The (001) surface of Sr3AgIn in Cmcm (11.3 Å film) was studied in HSE06 (remark: doubtful: it includes the strain energy of another functional's geometry), where its E_surf equals 0.47 J m-2.